First-principles data

Task: estimate the r2SCAN+rVV10 result for Bi1 Ho2 Te6 Tl3 (C2/m).
Answer: volume 34 Å^3/atom

Q: What does r2SCAN+rVV10 give for Br6 Cl2 Hg1 Na6 (Fm-3m)?
A: The volume is 26 Å^3/atom.

Q: What does r²SCAN give for La1 Ni1 P2 Rh1 (P4/nmm)?
A: The volume is 16 Å^3/atom.

Q: What does r²SCAN give for B3 V1 (Amm2)?
A: The volume is 7 Å^3/atom.